First-principles data

According to HSE06, In on Al's site near the interface of amorphous Al2O3 on amorphous InGa3Zn2O8 (0.9 Å into the amorphous Al2O3 from interface 1, at a site bonded to 6 O, Fermi level at the VBM of amorphous InGa3Zn2O8, against tetragonal In and fcc Al) (remark: one site in one model; a hybrid's energy for a metal is a doubtful reference; not checked against measurements) has a defect formation energy in charge state 0 of 3.91 eV.
At the r2SCAN molecular dynamics level, the recoil ejection of H from the surface of Si(110) surface capped with one H per outermost atom and then modified by adding HF at an areal density of 1.6 nm⁻² (H recoil perpendicular to and away from the surface, site 0.71 Å below the outermost atom, 1 H–Si surface bond, cell area 1.25 nm², 0 K) (remark: this method missed its lab check on differences between elements' cohesive energies) shows an energy threshold for recoil-induced ejection (E_thr) of 4.32 eV and a threshold recoil energy normalized to the frozen-atom removal energy of 1.11.
At the HISS level, an O vacancy in rutile germanium dioxide (spin state with total moment 0 μB for defect charge +2 and 1 μB for defect charge +1) (remark: one charge is never the lowest (negative U); from an extrapolated curve; such barriers missed their lab check, and real ones can be far lower) shows a classical barrier for electron capture at charge state +2 (configuration-coordinate diagram) of 0.00 eV, an activation barrier for capture of an electron at charge +2, Marcus model of 0.00 eV and a Marcus activation energy for hole capture by the defect in charge state +1 of 0.78 eV.
According to LC-ωPBE-D3(BJ)/SMD//B3LYP-D4, HF2⁻ attack, with NH4⁺ present, on the B-O bond of the BSG cluster B(OH)F-OSi(OH)3 in water (associative reaction path, 1 M etchant as a preformed complex, 3 added explicit waters) (remark: this method missed its lab check; rough, as its top isn't a saddle) has an activation free energy at 25 °C (largest rise from the reactants or any earlier minimum, on or off the pathway) of 56.1 kJ/mol and a log10 of the Eyring rate constant per bond (s⁻¹) at 25 °C and 1 M preassociated etchant of 3.0.
According to harmonic transition-state theory on r2SCAN+rVV10//rev-vdW-DF2, the dissociation of surface-bound SiCl3OC(CH3)(CHC(CH3)(O)) into surface-bound acetylacetonate (acac) and SiCl3 on Ni/Si-terminated NiSi(010) (axes b < a < c) (acac: acetylacetonate) (remark: the same calculation in rev-vdW-DF2 missed its lab check on barriers; a lower, chelated state may have been missed; the path may rise further; only an estimate, as no saddle converged) has a lg(k_fwd/s⁻¹) at 200 °C of 7.8, a lg(k_fwd/s⁻¹) at 300 °C of 8.7 and a lg(k_fwd/s⁻¹) at 400 °C of 9.3.
At the r2SCAN+rVV10 level, the reaction Si-O + NH3 → Si-NH2 + H-O of one molecule with one Si-O bond in vitreous La2Si2O7 (at one 1.64 Å bond picked for a low product, with the attacked Si bonded to 4 O, and the leaving O to 1 Si and 2 La at angles of 86° and 165° to the bond, with the molecule beside it, before it reacts) (remark: a learned potential made the glass; other bonds change too) shows a partial charge of the attacked silicon from Bader analysis of 3.21 e, a net Bader charge on the departing O of -1.56 e, an atoms-in-molecules (AIM) net charge of the molecule's nitrogen of -1.30 e and a Bader charge q(H) of the transferred atom of 0.42 e.
According to PBEsol, the band of the O-H stretch of OH bonded to Si (one mode per cell) at the reacting site before the step O-SiMe3* + BCl3 → O-BCl2* + SiMe3Cl (earlier: SiMe3(NMe2) binds at O-H and loses NMe2 as HNMe2) on (101)-oriented alpha-cristobalite SiO2 with 4.9 Q3 Si-OH surface sites per nm² (1.6 nm² per periodic cell) has an average length of the bonds undergoing the stretching vibration of 0.975 Å.
At the HSE06 on r2SCAN geometries level, an O atom (bonded to 1 Ga and 3 Zn; 3.44 Å from the defect) at an O vacancy holding one H (charge +1; as H on metal; the missing O was bonded to 4 Zn; nearest metals Zn at 1.7 Å, Zn at 2.0 Å, Zn at 2.2 Å, Zn at 2.7 Å and Zn at 3.2 Å) in amorphous gallium-zinc oxide (1:2 Ga:Zn) (remark: such values missed their lab check; a learned potential made the glass) shows a ¹⁷O quadrupole coupling constant (C_Q) of 2.54 MHz.
At the level of a collision-limit estimate on ωB97M-V//PBE0-D3(BJ), the gas-phase reaction In(SiH3)Cl2 → In(SiH3)Cl + Cl (remark: not checked against measurements) shows a log10 of the upper-bound first-order rate constant (s⁻¹) in the high-pressure limit at 200 °C of -25.5, a log10 of the upper-bound first-order rate constant (s⁻¹) in the high-pressure limit at 300 °C of -18.1 and a log10 of the upper-bound first-order rate constant (s⁻¹) in the high-pressure limit at 400 °C of -12.8.
At the LDA level, Hf0.25Zr0.75O2 (polar orthorhombic Pca2₁) doped with Mg on 3.12% of the cation sublattice and charge-balanced by vacancies on 1.56% of O sites (fully relaxed, single Zr24Hf7MgO63 SQS) (remark: not checked against measurements) shows a cell parameter a of 5.196 Å, a lattice parameter b of 5.005 Å and a c-axis lattice constant of 5.034 Å.
At the r2SCAN level, (Ca, Ta) co-doped monoclinic Hf0.5Zr0.5O2 (P21/c) with 6.25% Ca and 12.5% Ta on the cation sites (fully relaxed, single Hf13Zr13Ta4Ca2O64 SQS) shows an average low-frequency dielectric constant at constant strain of 19.6, a lowest principal static dielectric constant at constant strain of 15.9, an intermediate principal clamped static permittivity ε^S of 20.5 and a greatest principal value of the static relative permittivity tensor at zero strain change of 22.4.
At the RPBE on r2SCAN geometries level, Sc migration by the vacancy mechanism in RuAl (space group Pm-3m) (starting from Sc on Ru's site and a vacancy of Ru, whose lowest pair has Sc moved to Al's site) (remark: not checked against measurements; an upper bound; activation energies built on it missed their lab check) shows an activation energy for migration in three dimensions of 2.00 eV and a highest transition-state energy among the impurity hops, referenced to the ground-state impurity–vacancy complex of 1.49 eV.